Calculated properties

Crystal & Symmetry & Case & Method & Remark & Change in rigid work of separation per Mg atom relative to the pure crystal [eV] & Critical stress σ$_{c}$ for rigid cleavage, estimated at the r²SCAN peak-stress opening [GPa] & Estimated change in peak cohesive stress (σ$_{max}$ − σ$_{max}$,pure)/σ$_{max}$,pure at the r2SCAN peak-traction opening [%] \\
\hline
Cu & Fm-3m & decohesion at a (111) layer of magnesium atoms substituting for copper, Mg coverage 4.52 atoms nm⁻² or 1 per 4 primitive 1×1 cells, no net cell charge, cleavage through a 2.06 Å interlayer gap & r2SCAN+rVV10 on r2SCAN geometries & not checked against measurements & -0.38 & 22.0 & -8.4 \\